Pt(MeCp)Me3 adsorbed on Ru(0001), with a quarter layer of O in hcp hollows (2×2), coverage 0.99 per nm², intact; r2SCAN+rVV10 (remark: partly dissociated, with a bond stretched by over 18%); Bader charge on the adsorbate (net, positive for electron loss) 0.12 e; adsorbate-induced work-function shift, Δφ -1.22 eV